Simulation summary

PrCo2P2 [#139] | DFT (r2SCAN) | L* (CIELAB colour): 70 | CIE 1976 a* coordinate: -1 | CIELAB yellow-blue coordinate b*: 5 | C* value in CIELAB color space: 5